Computed values

When the P$_\text{Si}$–F$_\text{i}$ center in alpha-quartz silica [#154] (charge +1, spin 1/2, about C1 symmetry, nucleus: O with 2 Si at 1.60 to 1.63 Å, 2.41 Å from the atom with the most spin) is calculated with HSE06 (remark: HSE06, which gave the structure, may spread the hole too far), the ¹⁷O hyperfine coupling (A$_{xx}$ + A$_{yy}$ + A$_{zz}$)/3 is -5.38 MHz, the anisotropic part b of the ¹⁷O hyperfine interaction (A∥ = a$_{iso}$ + 2b) is -3.00 MHz, the C$_{Q}$(¹⁷O) is -5.23 MHz, the asymmetry parameter η is 0.46, the spin density integrated over the atom's Voronoi cell is 0.014 electrons and the l = 0 projected spin population in the atom's PAW sphere is 0.001 electrons.

When F on O's site in theta-Al2O3 [C2/m] (charge 0, spin 1/2, on the O site with 3 Al at a mean 1.79 Å, about Cs symmetry, nucleus: O with 4 Al at 1.80 to 1.99 Å, 1.8 Å from the atom with the most spin, mean of 2 alike) is calculated with HSE06 (remark: this charge is never the stable one), the ¹⁷O hyperfine coupling (A$_{xx}$ + A$_{yy}$ + A$_{zz}$)/3 is -64.6 MHz, the anisotropic part b of the ¹⁷O hyperfine interaction (A∥ = a$_{iso}$ + 2b) is -6.15 MHz, the C$_{Q}$(¹⁷O) is -0.77 MHz, the asymmetry parameter η is 0.38, the spin density integrated over the atom's Voronoi cell is 0.050 electrons and the l = 0 projected spin population in the atom's PAW sphere is 0.007 electrons.

When the H$_\text{i}$–H$_\text{i}$ center in polar orthorhombic hafnia [#29] (charge +1, spin 1/2, about C1 symmetry, nucleus: O with 4 Hf at 2.12 to 2.21 Å, 2.55 Å from the atom with the most spin) is calculated with r2SCAN on HSE06 geometries (remark: this charge is never the stable one; the electron may be partly the host's own; in a test radical the isotropic part was over 25% off the all-electron value), the ¹⁷O hyperfine coupling (A$_{xx}$ + A$_{yy}$ + A$_{zz}$)/3 is -19.1 MHz and the anisotropic part b of the ¹⁷O hyperfine interaction (A∥ = a$_{iso}$ + 2b) is -4.35 MHz.